Sc4IrPd2Zn in R-3m | DFT (r2SCAN) | Vzz at the Pd nucleus -1.78 ×10²¹ V/m² | asymmetry parameter η of the Pd EFG tensor 0.00 | Pd NQCC (absolute value) 28.5 MHz | highest-frequency Pd NQR line 8.54 MHz | Vzz at the Zn nucleus -0.51 ×10²¹ V/m² | asymmetry parameter η of the Zn EFG tensor 0.00
Ca3Al3TaSi2O14 in P321 | hybrid DFT (HSE06) | calculated direct band gap 6.52 eV | calculated band gap with SOC 6.39 eV | calculated minimum vertical band gap in the presence of SOC 6.48 eV
cubic Rb2SiBr6 in Fm-3m, no. 225 | r2SCAN+rVV10 | VB1–VB2 splitting 0.00 eV
tetragonal Sr2PdCu3Sb4 in P-4m2, no. 115 | DFT (r2SCAN) | interband ε2 at 3 eV 13 | interband ε2 at 5 eV 7.4
triclinic C10H24CdCl2N4S2 in P-1, no. 2 | r2SCAN+rVV10 | electron effective mass along a direction 17° from [100] 1.4 m₀ | electron effective mass at 6° from the b axis 6.4 m₀
GaSn2Sb in I-42d | r2SCAN+rVV10 | mean Ga Bader volume 24.2 Å³ | mean Sn Bader volume 32.2 Å³ | mean Sb Bader volume 38.8 Å³
orthorhombic SrMgPt in Pnma, no. 62 | DFT (r2SCAN) | reflectance (λ = 450 nm) 44 % | reflectance (λ = 550 nm) 59 % | reflectance (λ = 633 nm) 61 % | reflectance (λ = 650 nm) 61 %
orthorhombic Sm7VO4Se8 in Pbam, no. 55 | DFT (r2SCAN) | average vanadium spin moment with its induced spin polarisation included 2 μ_B